DFT results

InGaZnO4 in a low-density amorphous state at 5.24 g/cm³, In atom (bonded to 4 O at 2.03 to 2.11 Å), defect-free quenched configuration #1 by r2SCAN (remark: such values missed their lab check, which had only other elements; a learned potential made the glass) -> ¹¹⁵In NQCC (C_Q) 272 MHz, η (EFG) 0.56